a 4-atom Au cluster on bare β-Mo2N(001), lowest form found, unreacted with the surface; r2SCAN+rVV10 (remark: this method missed its lab check; the slab's magnetism may be an artefact); binding energy per atom against isolated adatoms (positive if bound) -0.06 eV; energy to detach one atom as an isolated adatom 0.30 eV; energy per atom relative to the bulk metal -0.10 eV; binding energy per atom against free atoms (positive if bound) 3.92 eV; energy to split into adsorbed clusters of 2 and 2 atoms 3.26 eV